Simulation summary

rev-vdW-DF2 predicts that Cu(hfac)2 adsorbed on Al-terminated θ-CuAl2(001) precovered with 15.9 Al per nm² (1.83 nm² cell, hfac: hexafluoroacetylacetonate) (remark: it may split as it lands) has a longest C-F bond length within the adsorbate of 1.37 Å.
r2SCAN+rVV10 gives the reaction PH3(g) → PH2* + H* (dissociative adsorption; PH2 goes to the Ge atom and H to the Sn atom) at the two atoms of one dimer (bare Ge and bare Sn) on otherwise H-covered Ge(001) with a (2×1) reconstruction (periodic surface cell, 2.56 nm²) (remark: not checked against measurements) an adsorption energy before reaction (negative if bound) of -1.02 eV and a reaction energy (from the separated reactants to the product) of -1.35 eV.
r2SCAN meta-GGA gives the Σ33 (441)[1-10] STGB in FCC Ir a radius of the largest interstitial hole, to the nearest nucleus of 2.18 Å.
transition-state theory with Eckart tunneling on r2SCAN-D4//ωB97X-D3(BJ) gives the bimolecular gas-phase addition step BCl3 + MoO2F2 → MoO(BCl2O)ClF2 (remark: not checked against measurements; a lower saddle may exist; may be far slower at low pressure) a log10 of the rate constant in cm³ molecule⁻¹ s⁻¹ (100 °C, high-pressure limit) of -16.2, a log10 of the rate constant in cm³ molecule⁻¹ s⁻¹ (200 °C, high-pressure limit) of -15.8, a log10 of the rate constant in cm³ molecule⁻¹ s⁻¹ (300 °C, high-pressure limit) of -15.5 and a log10 of the rate constant in cm³ molecule⁻¹ s⁻¹ (400 °C, high-pressure limit) of -15.3.
harmonic transition-state theory on optB88-vdW//rev-vdW-DF2 predicts that the reaction H2* + O* → OH* + H* on Ru(10-15) (remark: the same calculation in rev-vdW-DF2 missed its lab check on barriers) has a log10 of the forward rate constant in s⁻¹ (200 °C, per site at unit coverages) of 2.2, a log10 of the forward rate constant in s⁻¹ (300 °C, per site at unit coverages) of 3.9, a log10 of the forward rate constant in s⁻¹ (400 °C, per site at unit coverages) of 5.1 and a log10 of the backward rate constant in s⁻¹ (300 °C, per site at unit coverages) of 2.6.
PBEsol (partly with r2SCAN force constants) + T-matrix and Boltzmann transport gives C substituting for Ga (CGa) in zinc blende gallium monophosphide (charge state -1, off-center C, free-carrier scattering neglected) (remark: the same calculation in r2SCAN missed its lab check on dopants that give free carriers; the defect's scattering is probably a little low; from a small supercell, whose images affect the defect strongly) a lattice thermal conductivity at 300 K (1e17 defects/cm³) of 96.6 W/(m K), a lattice thermal conductivity at 300 K (1e18 defects/cm³) of 93.5 W/(m K), a lattice thermal conductivity at 300 K (1e19 defects/cm³) of 73.8 W/(m K), a lattice thermal conductivity at 300 K (1e20 defects/cm³) of 35.8 W/(m K) and a lattice thermal conductivity at 300 K (1e21 defects/cm³) of 13.9 W/(m K).
RPBE ΔSCF on r2SCAN+rVV10 geometries gives a C atom (bonded to 3 H and C; one of 6 alike) of gaseous tris(acetylacetonato)aluminium (Al(acac)3) (isolated molecule) (remark: its lab check passed, but lacked some of these elements) a core-level C 1s binding energy (from the vacuum level, calibrated to one measured line) of 290.37 eV and a core-level C 1s binding-energy shift (relative to C bonded to 4 H in gaseous CH4) of -0.47 eV.
ωB97M-V//ωB97X-D3(BJ) gives gaseous InCpCl2 (name: dichloro(cyclopentadienyl)indium) a C 2p share of the orbital emptied by vertical ionization of 90 %, a Cl 3p share of the orbital emptied by vertical ionization of 4 % and a root-mean-square radius of the orbital emptied by vertical ionization of 1.8 Å.
r2SCAN+rVV10 gives the etch step *CoF + *F → CoF2(g) (the Co is an adatom, and takes F from the terrace) on Co(0001) with 4.8×10¹⁴ F/cm² on its terrace (0.84 nm^2 surface supercell) (remark: not checked against measurements; the open-shell product is less sure) a desorption energy of the gaseous product of 2.66 eV.
ωB97X-D3(BJ) gives gaseous TaF3 (name: tantalum trifluoride) a harmonic wavenumber (mode 1 of 6 in ascending order) of 146 cm-1, a harmonic wavenumber (mode 2 of 6 in ascending order) of 160 cm-1, a harmonic wavenumber (mode 3 of 6 in ascending order) of 163 cm-1, a harmonic wavenumber (mode 4 of 6 in ascending order) of 712 cm-1, a harmonic wavenumber (mode 5 of 6 in ascending order) of 712 cm-1 and a harmonic wavenumber (mode 6 of 6 in ascending order) of 713 cm-1.
PBE0-D3(BJ) gives the gas-phase reaction Si(GeH3)F3 → SiF3 + GeH3 a bond dissociation enthalpy at 298 K of 321.5 kJ/mol and a reaction entropy at 298 K and 1 bar of 162 J/(mol K).
LAK on r2SCAN geometries predicts that an O vacancy (charge +1; the missing O was bonded to 3 Ga; nearest metals Ga at 1.8 Å, Ga at 2.2 Å, Ga at 2.2 Å, Ga at 2.7 Å and Ga at 3.4 Å) in amorphous indium-gallium oxide (1:5 In:Ga) (remark: not checked against measurements; a learned potential made the glass; this form is never the stable one in HSE06) has a standard deviation of the whole ESR pattern from In, Ga and H hyperfine splittings of 132.5 mT, a standard deviation of the whole ESR pattern from In, Ga and H hyperfine splittings (without the nucleus that adds most) of 15.0 mT and a participation ratio of the spin (as a share of a cell of about 180 atoms) of 0.025.
r2SCAN+rVV10//rev-vdW-DF2 predicts that Al(Me-amd)I2* → Al(Me-amd)I* + I* on the Al/Co-terminated CoAl(110) surface (Me-amd: N,N'-dimethylacetamidinate) (remark: the same calculation in rev-vdW-DF2 missed its lab check; an adsorbate has partly split; the slab's lower magnetic state isn't used) has an activation barrier from the adsorbed reactant of 0.21 eV.
r2SCAN+rVV10 predicts that polar orthorhombic (Pca21) Hf0.5Zr0.5O2 with Ge on 18.8% of the cation sites (stress-free, one quasi-random Hf13Zr13Ge6O64 cell, lowest unconstrained path found for polarization reversal in 32 formula units) (remark: not checked against measurements; the polar phase is strongly distorted) has a switching barrier of 113.9 meV per formula unit.
transition-state theory with Eckart tunneling on ωB97M-V//ωB97X-D3(BJ) gives the gas-phase reaction SiCl4 + H2O → SiCl3OH + HCl (remark: this method missed its lab check on rates) a log10 of the reaction probability per collision (100 °C, high-pressure limit) of -16.0, a log10 of the reaction probability per collision (200 °C, high-pressure limit) of -13.4, a log10 of the reaction probability per collision (300 °C, high-pressure limit) of -11.7 and a log10 of the reaction probability per collision (400 °C, high-pressure limit) of -10.4.
r2SCAN+rVV10 gives Hf(NMe2)4 adsorbed on hydroxylated wurtzite ZnO(0001), with 5.6 bridging OH per nm² (molecularly adsorbed at 0.92 per nm²) (remark: the slab has an unscreened polarization field; a bond of the surface opens) a net Bader charge on the adsorbate of 0.12 e and a vacuum level shift on adsorption of 1.34 eV.
optB88-vdW//rev-vdW-DF2 gives Mo(N(CH3)2) adsorbed on Mo/N-terminated β-Mo2N(001) (remark: the same calculation in rev-vdW-DF2 missed its lab check) a formation energy (against Mo(s), CH4(g), NH3(g) and H2(g)) of 2.12 eV.
r2SCAN+rVV10 gives the reaction Si-N + NH3 → Si-NH2 + H-N of one molecule with one Si-N bond in Si4O5N2 in the amorphous state (at one 1.84 Å bond picked for a low transition state and for a low product, with the attacked Si bonded to 3 O and 1 N, and the leaving N to 3 Si at angles of 110° and 142° to the bond) (remark: a learned potential made the glass; the molecule falls apart with no barrier) a zero-point correction to the reaction energy (from the free gas and the empty glass) of 0.13 eV.
RPBE-D3//r2SCAN+rVV10 predicts that bare rutile SnO2(110) with atomic O adsorbed (θ = 0.78 nm⁻²) (remark: not checked against measurements; depends on the slab's thickness) has an adsorption energy (negative if bound) of -2.22 eV and an adsorption energy (against half a free O2 molecule) of 0.68 eV.
r2SCAN on r2SCAN+rVV10 geometries predicts that a surface Al atom (bonded to 6 Ni and 4 Al, and to N of the adsorbate; level with the adsorbate-free surface's top heavy atom; one of 2 alike) beside adsorbed atomic N on bare NiAl(110) (coverage 1.08 per nm²) (remark: a bond of the surface opens) has a Bader charge of Al (ground state) of 1.72 e and a Bader charge of Al (with the core hole, counting its charge) of 0.57 e.
ωB97M-V//r2SCAN+rVV10 predicts that the ligand transfer F* + SiCl(CH3)3 → Cl* + SiF(CH3)3, which hands Cl to the added Al atom (originally bonded to 5 F) on α-AlF3(01-12) with one added AlF3 unit (1.92 nm² cell) (remark: r2SCAN+rVV10 missed its lab check on barriers; the barrier may be largely the molecule's release from another site) has an activation barrier (from the adsorbed state) of 1.83 eV, a transition-state energy (relative to the separated reactants) of 0.70 eV, a reverse barrier (from the adsorbed products) of 1.44 eV and an overall barrier (largest rise from any state to a later one, desorption included) of 1.83 eV.
rev-vdW-DF2//r2SCAN+rVV10 predicts that the reaction SbH3(g) → SbH2* + H* (dissociative adsorption) at two top atoms that surface each other across a trough (bare Si and bare Si) on otherwise H-terminated Si(110) (periodic surface cell, 1.25 nm²) (remark: not checked against measurements) has a reaction energy (from the separated reactants to the product) of -2.66 eV.
HSE06 hybrid DFT predicts that interstitial B (B(i)) in red copper oxide (No. 224) (remark: this charge state isn't settled) has a distance from the B atom to its nearest neighbour, O (charge +1) of 1.26 Å, a distance from the B atom to its nearest neighbour, O (charge 0) of 1.31 Å and a distance from the B atom to its nearest neighbour, O (charge -1) of 1.37 Å.
harmonic transition-state theory on rev-vdW-DF2 predicts that the elementary step RuH(PF3)* + * → RuH* + PF3* on Al-terminated RuAl(100) (remark: this method missed its lab check on barriers; an adsorbate has partly split) has a log10 of the backward rate constant in s⁻¹ (300 °C, per site at unit coverages) of 0.0.